DFT results

At the r2SCAN+rVV10 level, polar orthorhombic (Pca21) ZrO2 with Ge on 6.25% of the cation sites ((001) film at -1% biaxial strain, one quasi-random Zr30Ge2O64 cell) shows an effective coordination of Ge atoms of 5.7, an average length of bonds to Ge of 1.920 angstrom, an effective coordination of Zr atoms of 6.6, an average length of bonds to Zr of 2.131 angstrom, an effective coordination of O atoms of 3.2 and an average length of bonds to O of 2.111 angstrom.